First-principles data

crystalline Au₃Ru–Al₂O₃ interface, with 2 O/nm² at the interface by r²SCAN (remark: a learned potential made the glass; this method failed its lab check) -> EWF 5.696 eV
Pt₂Si₃(0001) [P6₃/mmc] covered by NdZn(111) [Pm3̄m] by r²SCAN+rVV10 -> separation work 2.97 J m⁻², shortest distance across the interface 2.40 Å, contact potential across the interface -0.69 eV
interface between Ru and F-terminated diamond(111) by r²SCAN -> interfacial energy γ -2.58 J m⁻²
monolayer ZrS₂ covered by BN(0001) [P6₃/mmc] by r²SCAN+rVV10 (remark: an idealized interface; this method failed its lab check) -> high-frequency (clamped-ion) inverse interface capacitance 7.6 m²/F, interface contribution to EOT (frozen ions) 2.6 Å
Si(111) [Fd3̄m] grown on Ge(111) [Fd3̄m] by r²SCAN+rVV10 with dielectric-dependent hybrid r²SCAN band edges (remark: not checked against measurements) -> valence band offset of Si with respect to Ge -0.89 eV, conduction band offset of Si with respect to Ge -0.39 eV; vs experimental value: the interface of Ge with Si: valence band offset = 0.78 eV (in size, unstrained, derived from SiGe alloy core levels assumed as reference, spatially resolved EELS); the interface of Si with Ge: conduction band offset = 0.05 eV (in size, (001) face, Ge deposited by CVD on (001) Si, probably not pseudomorphic, reverse-bias capacitance)
crystalline Ti3ZrC4 on amorphous ZrO2 with 2 O/nm² between them by r²SCAN (remark: a learned potential made the glass; this method failed its lab check) -> EWF 3.602 eV
MnO(100) [Fm3̄m] covered by Nb(110) [Im3̄m] by r²SCAN+rVV10 (remark: this method failed a lab check: work of separation) -> separation work 1.82 J m⁻²
ScPd2Ga on GaN(0001) by r²SCAN -> interfacial energy γ 1.50 J m⁻²